Relaxed structures from a DFT study of these cases:
- Si on Ga's site with added H near the interface of Si3N4 on the polar faces of GaN
- Si on Ga's site near the interface of Si3N4 on the polar faces of GaN

They can include metastable forms and reference structures, such as a clean host or a free molecule. Learned potentials proposed many of the starting structures, and made any amorphous part.

A periodic cell (Ga74H21N146Si51, charge -1), relaxed in HSE06:
292
Lattice="11.4786 0 0 -0.4415 11.4701 0 -0.2932 -0.2245 23.9293" pbc="T T T"
H 7.216 10.293 0.013
N 10.161 1.23 0.44
N 0.028 6.623 0.536
N 9.181 4.4 0.681
N 1.689 0.429 0.848
N 6.993 1.96 0.809
N 3.839 2.71 0.837
N 0.762 3.562 0.831
N 6.131 4.976 0.762
N 2.17 8.85 0.82
N 10.537 9.629 0.772
N 4.304 11.084 0.775
N 3.059 5.769 0.875
N 8.299 7.35 0.919
N 5.262 8.071 0.891
N 7.41 10.396 0.997
Ga 8.737 2.494 1.248
Ga 10.13 7.83 1.332
Ga 9.225 10.966 1.295
Ga 6.527 0.266 1.446
Ga 3.378 0.897 1.448
Ga 0.404 1.676 1.35
Ga 5.691 3.167 1.405
Ga 10.949 4.868 1.407
Ga 4.754 6.254 1.416
Ga 1.782 7.022 1.353
Ga 0.844 10.175 1.369
Ga 2.583 4.077 1.463
Ga 7.843 5.554 1.452
Ga 3.917 9.333 1.486
Ga 6.995 8.609 1.551
N 0.357 1.733 3.326
N 8.796 2.495 3.262
N 10.966 4.819 3.325
N 1.695 7.08 3.337
N 10.102 7.829 3.292
N 0.82 10.112 3.34
N 9.216 10.93 3.273
N 6.534 0.186 3.396
N 3.481 0.938 3.398
N 5.655 3.251 3.366
N 2.573 3.992 3.403
N 7.872 5.536 3.371
N 4.818 6.309 3.385
N 3.912 9.356 3.404
N 6.999 8.604 3.453
Ga 10.529 9.636 3.929
Ga 1.687 0.441 3.969
Ga 10.092 1.226 3.975
Ga 7.012 1.985 3.958
Ga 3.904 2.724 4.028
Ga 0.805 3.501 3.989
Ga 9.211 4.256 3.974
Ga 6.101 5.018 4.023
Ga 3.026 5.798 3.98
Ga -0.047 6.587 3.995
Ga 8.342 7.321 4.001
Ga 2.126 8.85 4.008
Ga 7.455 10.417 3.997
Ga 5.227 8.076 4.062
Ga 4.348 11.146 4.059
N 1.694 0.441 5.94
N 10.097 1.204 5.935
N 7.01 1.968 5.926
N 0.814 3.501 5.938
N 9.215 4.255 5.92
N 3.025 5.798 5.942
N -0.057 6.562 5.936
N 8.329 7.324 5.938
N 10.527 9.626 5.873
N 7.46 10.399 5.946
N 3.906 2.728 5.975
N 6.113 5.017 5.962
N 5.224 8.089 5.994
N 2.133 8.863 5.953
N 4.355 11.143 5.999
Ga 10.099 7.851 6.521
Ga 6.573 0.19 6.617
Ga 3.455 0.947 6.621
Ga 0.386 1.72 6.603
Ga 8.766 2.471 6.583
Ga 5.678 3.225 6.601
Ga 2.583 4.014 6.598
Ga 10.979 4.772 6.58
Ga 7.886 5.53 6.562
Ga 4.787 6.291 6.609
Ga 1.716 7.078 6.593
Ga 7.002 8.617 6.584
Ga 3.888 9.362 6.63
Ga 0.8 10.133 6.564
Ga 9.226 10.888 6.565
N 8.778 2.448 8.525
N 5.678 3.213 8.547
N 2.588 4.016 8.547
N 10.985 4.791 8.522
N 7.897 5.544 8.493
N 4.795 6.285 8.549
N 1.716 7.093 8.53
N 10.124 7.96 8.46
N 6.996 8.625 8.522
N 0.677 10.094 8.535
N 9.329 10.789 8.528
N 6.597 0.159 8.573
N 3.449 0.928 8.566
N 0.4 1.723 8.555
N 3.853 9.353 8.566
Ga 9.213 4.261 9.145
Ga -0.047 6.595 9.129
Ga 8.325 7.344 9.112
Si 10.535 9.589 9.089
Ga 10.125 1.187 9.2
Ga 7.012 1.953 9.215
Ga 3.895 2.729 9.221
Ga 0.84 3.513 9.231
Ga 6.132 5.003 9.167
Ga 3.015 5.801 9.213
Ga 5.222 8.087 9.166
Ga 4.346 11.125 9.209
Ga 1.686 0.422 9.265
Ga 2.083 8.866 9.279
Ga 7.506 10.37 9.264
N 10.53 9.507 10.774
N -0.053 6.59 11.034
N 8.315 7.331 11.011
N 10.112 1.236 11.101
N 9.202 4.3 11.064
N 6.135 4.973 11.109
N 5.238 8.066 11.093
N 4.33 11.089 11.136
N 1.732 0.451 11.192
N 7.012 1.949 11.171
N 3.901 2.756 11.165
N 0.851 3.548 11.199
N 3.006 5.829 11.15
N 2.074 8.902 11.223
N 7.547 10.4 11.209
Ga 10.083 7.864 11.634
Ga 8.809 2.5 11.737
Ga 10.968 4.844 11.651
Ga 7.871 5.592 11.719
Ga 4.804 6.262 11.713
Ga 7.021 8.611 11.71
Ga 6.56 0.127 11.769
Ga 3.491 0.94 11.844
Ga 0.385 1.722 11.826
Ga 5.672 3.199 11.777
Ga 1.659 7.098 11.822
Ga 3.884 9.293 11.773
Ga 2.61 4.064 11.915
Ga 9.543 10.892 11.948
Ga 0.658 10.222 12.103
H 3.697 1.111 13.432
H 0.319 1.689 13.373
N 6.101 0.054 13.594
N 8.933 2.943 13.59
N 10.802 5.197 13.583
N 8.094 5.774 13.631
N 5.02 6.089 13.607
N 9.998 7.815 13.556
N 6.981 8.261 13.592
N 1.403 7.138 13.75
N 2.939 4.279 13.803
N 4.069 8.659 13.764
N 5.551 3.143 13.862
H -0.01 4.544 14.016
H 6.522 3.382 14.091
Si 9.158 4.57 14.082
Si 8.41 7.425 14.124
H 4.268 9.595 14.143
N 1.655 9.819 14.071
N 8.954 0.093 14.152
Si -0.221 6.851 14.239
Si 5.5 7.598 14.198
Si 4.543 4.644 14.357
H 0.441 2.684 14.466
Si 2.393 8.339 14.519
H 9.289 11.017 14.547
Si 5.567 1.366 14.611
Si 6.927 11.25 14.712
Si 8.796 1.743 14.809
N 0.55 3.415 15.177
Si 2.172 3.915 15.276
Si 0.903 10.598 15.295
N 7.176 1.455 15.374
N 1.496 0.815 15.543
N 10.68 10.638 15.735
N 9.217 4.349 15.753
N 8.479 7.886 15.84
N 4.623 0.461 15.934
N 3.36 2.739 15.857
N 5.699 7.639 15.916
N 10.088 1.867 15.989
N -0.395 6.806 16.004
N 6.54 10.179 15.955
N 4.692 4.826 16.095
Si 10.62 3.48 16.192
N 2.81 8.016 16.214
Si -0.12 0.804 16.308
Si 2.998 1.179 16.299
H 9.055 5.142 16.355
N 1.947 5.259 16.413
Si 7.035 8.599 16.43
Si 9.805 7.605 16.892
Si 4.387 7.922 16.92
Si 5.238 10.863 16.937
Si 4.521 3.337 16.994
N 1.306 10.055 16.961
H 6.38 2.039 17.06
Si 0.489 5.77 17.148
Si 3.442 5.397 17.209
Si -0.345 10.208 17.342
N 11.068 4.239 17.63
Si 2.516 9.153 17.62
N 4.247 9.563 17.562
N 5.672 2.351 17.737
H 6.806 6.053 17.846
N 2.58 1.366 17.948
N -0.142 0.322 18.044
N 10.31 8.916 17.96
N 9.396 6.45 18.087
N 4.08 6.686 18.119
N 6.84 0.117 18.189
N 3.492 4.008 18.216
N 7.093 8.764 18.155
H 2.013 0.632 18.345
N 0.604 6.754 18.593
H 8.765 2.151 18.653
Si 7.93 6 18.794
Si 2.665 2.737 18.949
Si 7.365 10.359 18.879
Si 10.065 3.899 19.06
Si 5.908 1.276 19.154
N 9.647 2.218 19.152
N 8.354 4.436 19.342
Si 10.359 0.689 19.436
Si 10.565 6.523 19.369
N 2.117 8.835 19.361
N 8.97 10.673 19.518
Si 6.5 8.123 19.714
Si 10.105 9.299 19.651
Si 4.276 6.274 19.83
Si 1.601 7.262 19.946
N 4.975 -0.062 19.963
N 1.286 3.032 19.975
N 3.792 2.305 20.149
N 10.925 4.992 20.088
N 5.426 4.903 20.193
N 2.56 5.857 20.282
N 7.495 6.859 20.251
N 9.895 7.773 20.329
N 4.897 7.922 20.282
N 6.634 9.751 20.317
N 6.391 2.482 20.37
Si 7.106 4.049 20.434
N 2.138 0.314 20.519
Si 1.121 4.661 20.614
N -0.027 9.885 20.607
Si 1.719 10.057 20.587
Si 3.769 0.737 20.803
Si 4.893 3.363 20.764
Si 4.782 9.739 20.801
Si 1.131 1.6 21.056
H -0.381 10.7 21.118
N 10.99 0.932 21.153
Si 8.686 7.37 21.468
H 0.151 8.221 21.509
N 0.694 7.36 21.561
N 3.143 9.882 21.68
Si 7.262 10.09 21.91
N 8.369 0.277 22.156
N 7.363 4.299 22.175
N 0.77 4.827 22.325
N 8.195 8.739 22.325
N 4.519 3.63 22.423
N 9.538 6.024 22.367
N 5.534 10.149 22.403
H 7.567 0.816 22.496
N 4.074 0.935 22.48
Si 9.807 1.256 22.503
N 1.676 2.301 22.541
N 10.12 3.031 22.526
H 5.492 6.116 22.572
Si -0.174 6.229 22.638
Si 8.967 4.393 22.835
Si 5.787 4.716 22.939
Si 3.427 2.402 23.044
Si 0.379 3.349 23.039
Si 4.054 10.825 22.953
H 1.939 8.623 23.729
H 10.169 9.384 23.683
H 7.952 7.282 23.839
H 5.007 7.896 23.802

A periodic cell (Ga74H22N146Si51), relaxed in r2SCAN:
293
Lattice="11.4786 0 0 -0.4415 11.4701 0 -0.2932 -0.2245 23.9293" pbc="T T T"
H 7.236 10.296 0.024
N 10.161 1.234 0.444
N 0.035 6.631 0.543
N 9.184 4.408 0.69
N 1.687 0.437 0.84
N 6.994 1.968 0.8
N 3.841 2.716 0.84
N 0.763 3.57 0.839
N 6.135 4.982 0.768
N 2.17 8.857 0.83
N 10.54 9.638 0.78
N 4.303 11.093 0.781
N 3.059 5.779 0.866
N 8.305 7.356 0.928
N 5.269 8.08 0.896
N 7.416 10.404 1.012
Ga 8.739 2.502 1.253
Ga 10.136 7.841 1.344
Ga 9.231 10.975 1.31
Ga 6.529 0.276 1.448
Ga 0.403 1.682 1.36
Ga 5.693 3.174 1.413
Ga 10.951 4.88 1.423
Ga 4.755 6.263 1.416
Ga 1.784 7.03 1.367
Ga 0.844 10.186 1.38
Ga 3.374 0.904 1.455
Ga 2.586 4.087 1.465
Ga 7.848 5.563 1.467
Ga 3.921 9.34 1.49
Ga 7.003 8.614 1.565
N 0.357 1.747 3.339
N 8.798 2.51 3.272
N 10.968 4.844 3.345
N 10.108 7.85 3.306
N 9.219 10.943 3.29
N 6.533 0.201 3.402
N 3.475 0.951 3.405
N 5.656 3.264 3.374
N 2.574 4.004 3.406
N 7.879 5.558 3.39
N 4.818 6.318 3.386
N 1.691 7.089 3.354
N 3.915 9.367 3.409
N 0.82 10.126 3.354
N 7.008 8.612 3.47
Ga 1.683 0.453 3.986
Ga 10.091 1.24 3.99
Ga 7.015 2 3.964
Ga 3.902 2.736 4.033
Ga 0.804 3.52 3.995
Ga 9.213 4.271 3.989
Ga 6.106 5.033 4.027
Ga 3.027 5.808 3.982
Ga -0.055 6.615 4.029
Ga 8.363 7.342 4.032
Ga 2.127 8.862 4.012
Ga 10.532 9.65 3.957
Ga 7.455 10.431 4.003
Ga 5.232 8.085 4.057
Ga 4.344 11.161 4.058
N 7.011 1.991 5.935
N 0.808 3.531 5.945
N 9.219 4.278 5.94
N 3.026 5.807 5.946
N 10.531 9.659 5.908
N 1.684 0.455 5.961
N 10.091 1.222 5.955
N 3.902 2.741 5.984
N 6.124 5.037 5.969
N -0.075 6.611 5.984
N 8.366 7.36 5.982
N 5.229 8.097 5.991
N 2.139 8.872 5.959
N 7.45 10.417 5.955
N 4.341 11.164 6.002
Ga 6.559 0.214 6.599
Ga 3.437 0.964 6.635
Ga 0.38 1.75 6.609
Ga 8.768 2.493 6.597
Ga 5.676 3.246 6.598
Ga 2.578 4.026 6.601
Ga 10.979 4.807 6.597
Ga 7.895 5.563 6.574
Ga 4.787 6.301 6.601
Ga 1.719 7.086 6.594
Ga 10.117 7.929 6.649
Ga 7.004 8.627 6.577
Ga 3.898 9.373 6.609
Ga 0.809 10.138 6.591
Ga 9.216 10.904 6.588
N 8.776 2.481 8.549
N 5.67 3.236 8.55
N 10.986 4.847 8.548
N 7.908 5.595 8.509
N 4.793 6.286 8.547
N 1.728 7.074 8.534
N 6.988 8.62 8.518
N 3.886 9.356 8.55
N 6.552 0.191 8.562
N 3.411 0.948 8.591
N 0.393 1.789 8.557
N 2.585 4.02 8.558
N 10.161 8.119 8.64
N 0.768 10.061 8.561
N 9.238 10.823 8.555
Ga 9.213 4.3 9.133
Ga -0.057 6.667 9.15
Ga 8.368 7.403 9.13
Ga 5.231 8.078 9.141
Ga 10.132 1.195 9.212
Ga 7.003 1.978 9.192
Ga 3.889 2.736 9.218
Ga 0.831 3.547 9.231
Ga 6.143 5.025 9.157
Ga 3.021 5.792 9.201
Ga 2.137 8.835 9.213
Ga 7.438 10.379 9.178
Ga 4.307 11.143 9.178
Ga 1.624 0.425 9.307
Si 10.613 9.911 9.337
H -0.502 11.331 9.9
N 8.332 7.362 11.038
N 9.194 4.335 11.056
N 6.14 4.981 11.106
N 3.007 5.795 11.146
N -0.054 6.614 11.063
N 5.243 8.043 11.076
N 7.432 10.383 11.144
N 4.281 11.087 11.114
N 10.04 1.253 11.159
N 6.985 1.955 11.159
N 3.895 2.752 11.177
N 0.827 3.518 11.235
N 2.147 8.823 11.172
N 10.534 9.655 11.21
N 1.746 0.427 11.321
Ga 6.482 0.145 11.71
Ga 8.758 2.567 11.709
Ga 10.959 4.852 11.655
Ga 7.865 5.614 11.717
Ga 4.797 6.246 11.706
Ga 10.082 7.854 11.717
Ga 6.995 8.58 11.704
Ga 5.667 3.218 11.777
Ga 1.676 7.04 11.819
Ga 3.933 9.277 11.752
Ga 3.514 0.964 11.872
Ga 0.346 1.707 11.863
Ga 2.599 4.045 11.924
Ga 9.123 10.993 11.851
Ga 0.938 10.092 12.003
H 0.189 1.535 13.401
N 6.102 -0.049 13.536
H 3.888 1.153 13.47
N 8.931 2.953 13.559
N 10.789 5.197 13.588
N 8.081 5.778 13.633
N 5.009 6.096 13.601
N 9.998 7.824 13.62
N 6.98 8.279 13.593
N 1.401 7.116 13.739
N 4.054 8.673 13.743
N 2.948 4.263 13.798
N 9.024 -0.021 13.926
N 5.58 3.134 13.855
H -0.02 4.534 14.011
N 1.555 9.802 13.953
H 6.55 3.372 14.091
Si 9.143 4.572 14.088
Si 8.401 7.42 14.147
H 4.262 9.611 14.122
Si 5.493 7.603 14.195
Si -0.221 6.833 14.262
Si 4.557 4.638 14.351
Si 5.554 1.296 14.534
H 0.438 2.656 14.45
Si 2.381 8.325 14.482
H 9.321 10.956 14.479
Si 6.955 11.158 14.613
Si 8.818 1.706 14.707
N 0.546 3.391 15.155
Si 0.888 10.589 15.249
N 7.233 1.356 15.254
Si 2.171 3.894 15.267
N 1.514 0.796 15.5
N 10.664 10.635 15.677
N 3.363 2.723 15.846
N 9.199 4.328 15.755
N 4.642 0.432 15.896
N 10.084 1.828 15.907
N 5.692 7.637 15.906
N 8.47 7.855 15.854
N 6.588 10.162 15.928
N -0.388 6.784 16.013
N 4.708 4.818 16.083
Si 10.606 3.451 16.174
N 2.802 8.034 16.169
Si -0.112 0.797 16.276
Si 3.014 1.161 16.279
H 9.05 5.119 16.368
N 1.953 5.245 16.397
Si 7.037 8.578 16.442
Si 9.805 7.579 16.898
Si 4.374 7.916 16.902
N 1.287 10.02 16.892
Si 5.268 10.852 16.914
H 6.41 2.033 17.048
Si 4.536 3.325 16.975
Si 3.449 5.38 17.2
Si 0.5 5.743 17.151
Si -0.365 10.191 17.298
N 4.248 9.565 17.533
N 11.071 4.2 17.614
Si 2.51 9.16 17.601
N 5.692 2.341 17.711
H 6.81 6.036 17.84
N 2.589 1.339 17.928
N 10.303 8.909 17.942
N -0.148 0.31 18.001
N 9.396 6.428 18.088
N 4.064 6.685 18.1
N 6.855 0.108 18.17
N 3.498 3.988 18.195
N 7.088 8.755 18.155
H 2.042 0.6 18.343
N 0.605 6.739 18.587
H 8.743 2.131 18.651
Si 7.926 5.983 18.796
Si 2.67 2.72 18.935
Si 7.372 10.35 18.88
Si 5.917 1.264 19.147
N 9.641 2.197 19.123
Si 10.062 3.877 19.053
N 8.355 4.418 19.337
N 2.106 8.842 19.336
Si 10.362 0.677 19.419
Si 10.567 6.503 19.372
N 8.979 10.663 19.506
Si 10.111 9.288 19.646
Si 6.503 8.116 19.721
Si 4.277 6.267 19.825
Si 1.606 7.26 19.941
N 4.978 -0.073 19.952
N 1.295 3.019 19.964
N 3.808 2.294 20.125
N 10.928 4.969 20.077
N 5.429 4.894 20.168
N 2.565 5.851 20.272
N 7.5 6.852 20.251
N 9.901 7.762 20.319
N 4.894 7.915 20.273
N 6.641 9.746 20.319
N 6.399 2.466 20.365
Si 7.116 4.029 20.438
N 2.142 0.312 20.512
Si 1.124 4.645 20.613
N -0.028 9.882 20.599
Si 1.718 10.057 20.585
Si 3.776 0.734 20.797
Si 4.895 3.36 20.755
Si 4.782 9.729 20.804
N 10.988 0.931 21.137
Si 1.13 1.592 21.056
H -0.387 10.696 21.115
Si 8.696 7.366 21.473
H 0.166 8.227 21.522
N 0.707 7.363 21.563
N 3.139 9.87 21.678
Si 7.262 10.089 21.918
N 8.364 0.28 22.149
N 7.365 4.294 22.177
N 0.775 4.825 22.323
N 8.207 8.741 22.323
N 4.52 3.631 22.415
N 9.548 6.022 22.366
N 5.531 10.141 22.406
H 7.564 0.819 22.503
N 4.079 0.934 22.474
Si 9.804 1.256 22.5
N 1.676 2.297 22.54
N 10.121 3.031 22.523
H 5.498 6.116 22.566
Si -0.16 6.234 22.65
Si 8.97 4.393 22.841
Si 5.789 4.718 22.946
Si 3.43 2.402 23.047
Si 0.382 3.349 23.046
Si 4.052 10.823 22.96
H 1.936 8.627 23.737
H 10.173 9.396 23.688
H 7.954 7.284 23.846
H 5.018 7.91 23.806

A periodic cell (Ga74H22N146Si51, charge +2), relaxed in r2SCAN:
293
Lattice="11.4786 0 0 -0.4415 11.4701 0 -0.2932 -0.2245 23.9293" pbc="T T T"
H 7.231 10.286 0.023
N 10.15 1.231 0.429
N 0.031 6.635 0.548
N 9.18 4.407 0.691
N 10.517 9.629 0.744
N 6.984 1.966 0.805
N 3.843 2.732 0.828
N 0.754 3.591 0.83
N 6.129 4.987 0.763
N 2.181 8.842 0.795
N 4.314 11.082 0.773
N 3.058 5.775 0.872
N 8.293 7.355 0.926
N 5.264 8.078 0.899
N 7.416 10.398 1.011
N 1.675 0.45 1.248
Ga 8.723 2.511 1.247
Ga 0.319 1.762 1.337
Ga 10.12 7.828 1.338
Ga 0.818 10.09 1.324
Ga 9.223 10.974 1.303
Ga 3.483 0.934 1.423
Ga 5.698 3.188 1.407
Ga 10.939 4.895 1.421
Ga 4.754 6.261 1.414
Ga 1.78 7.017 1.366
Ga 6.544 0.271 1.45
Ga 2.578 4.089 1.464
Ga 7.84 5.562 1.461
Ga 3.921 9.332 1.489
Ga 6.996 8.612 1.568
N 0.295 1.788 3.345
N 8.782 2.504 3.276
N 10.958 4.841 3.347
N 10.091 7.84 3.307
N 0.793 10.05 3.339
N 9.218 10.937 3.292
N 6.537 0.19 3.408
Ga 1.668 0.446 3.367
N 3.518 0.957 3.411
N 5.647 3.264 3.371
N 2.562 3.994 3.41
N 7.869 5.549 3.386
N 4.81 6.315 3.389
N 1.688 7.08 3.359
N 3.901 9.361 3.412
N 6.998 8.611 3.477
Ga 10.061 1.232 4
Ga 7 1.997 3.959
Ga 3.899 2.744 4.035
Ga 0.795 3.53 4.005
Ga 9.203 4.266 3.983
Ga 6.098 5.03 4.022
Ga 3.023 5.799 3.982
Ga -0.063 6.607 4.019
Ga 8.344 7.328 4.022
Ga 2.125 8.845 4.024
Ga 10.508 9.634 3.958
Ga 7.457 10.423 4.011
Ga 5.223 8.077 4.06
Ga 4.353 11.143 4.061
N 6.996 1.982 5.936
N 9.209 4.267 5.941
N 10.507 9.631 5.921
N 10.065 1.208 5.974
N 3.906 2.752 5.985
N 0.8 3.531 5.96
N 6.114 5.034 5.967
N 3.019 5.791 5.951
N -0.08 6.595 5.982
N 8.341 7.341 5.977
N 5.217 8.093 5.997
N 2.128 8.856 5.981
N 7.47 10.407 5.978
N 4.366 11.141 6.005
N 1.682 0.437 6.296
Ga 6.58 0.202 6.61
Ga 3.554 0.984 6.625
Ga 0.295 1.806 6.622
Ga 8.739 2.493 6.597
Ga 5.68 3.253 6.604
Ga 2.574 4.019 6.62
Ga 10.962 4.803 6.601
Ga 7.879 5.546 6.57
Ga 4.78 6.293 6.606
Ga 1.715 7.059 6.601
Ga 10.086 7.878 6.609
Ga 6.992 8.618 6.581
Ga 3.891 9.364 6.627
Ga 0.765 10.04 6.609
Ga 9.225 10.892 6.622
H 1.692 0.475 7.316
N 8.765 2.467 8.549
N 7.893 5.569 8.507
N 1.714 7.081 8.539
N 6.984 8.621 8.523
N 6.569 0.177 8.571
N 3.437 0.942 8.604
N 0.379 1.736 8.618
N 5.666 3.227 8.553
N 2.572 4.007 8.572
N 10.982 4.81 8.55
N 4.785 6.281 8.55
N 10.134 8.039 8.613
N 3.858 9.357 8.562
N 9.321 10.803 8.634
N 0.665 10.093 8.665
Ga 9.204 4.289 9.144
Ga 8.316 7.359 9.137
Ga 10.098 1.218 9.228
Ga 6.99 1.97 9.209
Ga 3.894 2.74 9.245
Ga 6.128 5.013 9.172
Ga 3.016 5.788 9.214
Ga -0.046 6.608 9.159
Ga 5.214 8.074 9.152
Ga 7.445 10.37 9.211
Ga 4.323 11.129 9.206
Ga 0.828 3.525 9.27
Ga 2.116 8.835 9.251
Si 10.536 9.663 9.277
Ga 1.685 0.443 9.379
N 8.334 7.363 11.036
N 9.196 4.33 11.058
N 6.139 4.973 11.116
N -0.057 6.62 11.062
N 5.239 8.037 11.079
N 10.535 9.709 11.108
N 4.271 11.083 11.132
N 10.06 1.231 11.153
N 6.99 1.952 11.166
N 3.891 2.742 11.19
N 3.004 5.789 11.151
N 2.149 8.816 11.188
N 7.418 10.382 11.161
N 1.701 0.414 11.309
N 0.824 3.518 11.26
Ga 6.468 0.152 11.734
Ga 8.765 2.561 11.716
Ga 10.955 4.857 11.675
Ga 7.865 5.61 11.731
Ga 4.795 6.241 11.719
Ga 10.084 7.873 11.707
Ga 6.987 8.573 11.713
Ga 5.664 3.208 11.798
Ga 1.679 7.03 11.834
Ga 3.937 9.273 11.776
Ga 3.491 0.955 11.904
Ga 0.336 1.716 11.895
Ga 2.605 4.043 11.948
Ga 9.103 10.995 11.859
Ga 0.949 10.081 12.015
H 0.191 1.5 13.422
H 3.705 1.091 13.47
N 6.107 -0.004 13.56
N 8.952 2.953 13.556
N 10.792 5.209 13.594
N 8.094 5.786 13.635
N 5.02 6.096 13.607
N 10.006 7.85 13.601
N 6.983 8.285 13.593
N 1.405 7.118 13.742
N 4.06 8.679 13.748
N 2.959 4.273 13.808
N 9.041 -0.026 13.918
N 5.588 3.124 13.878
N 1.549 9.802 13.945
H -0.012 4.55 14.024
H 6.56 3.379 14.095
Si 9.152 4.577 14.096
Si 8.408 7.433 14.146
H 4.265 9.613 14.14
Si 5.5 7.604 14.205
Si -0.218 6.847 14.264
Si 4.564 4.644 14.371
H 0.452 2.661 14.459
Si 2.385 8.326 14.488
H 9.339 10.954 14.48
Si 5.627 1.326 14.604
Si 6.973 11.158 14.62
Si 8.851 1.71 14.714
N 0.554 3.406 15.151
Si 0.895 10.597 15.248
N 7.281 1.359 15.286
Si 2.18 3.903 15.277
N 1.53 0.802 15.502
N 10.672 10.643 15.672
N 9.204 4.324 15.758
N 8.479 7.864 15.848
N 4.668 0.457 15.909
N 10.11 1.833 15.906
N 3.374 2.735 15.854
N 5.7 7.641 15.91
N 6.597 10.164 15.929
N -0.386 6.793 16.009
N 4.717 4.828 16.097
Si 10.619 3.458 16.179
N 2.81 8.039 16.169
Si -0.092 0.801 16.283
Si 3.028 1.172 16.283
H 9.042 5.109 16.375
N 1.959 5.255 16.399
Si 7.046 8.58 16.446
Si 9.808 7.583 16.899
Si 4.381 7.922 16.906
N 1.292 10.019 16.885
Si 5.279 10.857 16.924
Si 4.545 3.336 16.991
H 6.438 2.063 17.08
Si 3.451 5.388 17.21
Si 0.505 5.752 17.152
Si -0.361 10.191 17.294
N 4.252 9.572 17.532
N 11.081 4.208 17.617
Si 2.515 9.165 17.601
N 5.703 2.356 17.729
H 6.81 6.04 17.845
N 2.597 1.343 17.932
N 10.306 8.911 17.94
N -0.136 0.309 18.001
N 9.399 6.43 18.086
N 4.066 6.695 18.105
N 6.861 0.111 18.175
N 3.499 3.995 18.206
N 7.094 8.757 18.156
H 2.048 0.602 18.341
H 8.748 2.136 18.646
N 0.608 6.746 18.587
Si 7.93 5.985 18.798
Si 2.673 2.723 18.94
Si 7.38 10.351 18.88
N 9.647 2.2 19.118
Si 10.066 3.882 19.054
Si 5.926 1.265 19.156
N 8.36 4.421 19.341
N 2.112 8.848 19.335
Si 10.364 0.677 19.409
Si 10.569 6.507 19.369
N 8.985 10.665 19.504
Si 10.116 9.29 19.644
Si 6.508 8.116 19.72
Si 4.28 6.273 19.827
Si 1.609 7.265 19.939
N 4.985 -0.07 19.961
N 1.301 3.022 19.977
N 3.806 2.297 20.136
N 10.933 4.974 20.08
N 5.433 4.9 20.172
N 2.567 5.856 20.273
N 7.504 6.855 20.255
N 9.906 7.764 20.319
N 4.899 7.919 20.275
N 6.646 9.746 20.318
N 6.402 2.468 20.376
Si 7.118 4.034 20.437
N 2.143 0.313 20.515
Si 1.132 4.655 20.607
N -0.024 9.883 20.602
Si 1.721 10.057 20.581
Si 3.777 0.734 20.797
Si 4.898 3.365 20.751
Si 4.789 9.725 20.799
N 10.986 0.933 21.132
Si 1.127 1.591 21.051
H -0.387 10.698 21.112
Si 8.701 7.372 21.47
H 0.166 8.231 21.524
N 0.711 7.369 21.569
N 3.143 9.87 21.68
Si 7.269 10.09 21.913
N 8.359 0.288 22.138
N 7.362 4.302 22.179
N 0.785 4.828 22.323
N 8.223 8.75 22.329
N 4.516 3.64 22.412
N 9.551 6.027 22.372
N 5.541 10.136 22.408
H 7.55 0.832 22.462
N 4.066 0.93 22.485
Si 9.793 1.266 22.467
N 10.115 3.036 22.521
N 1.655 2.265 22.565
H 5.491 6.13 22.569
Si -0.158 6.236 22.641
Si 8.965 4.401 22.836
Si 5.785 4.73 22.936
Si 4.065 10.817 22.944
Si 3.431 2.414 23.031
Si 0.372 3.356 23.031
H 1.967 8.578 23.703
H 10.093 9.361 23.656
H 7.939 7.288 23.844
H 5.016 7.908 23.808
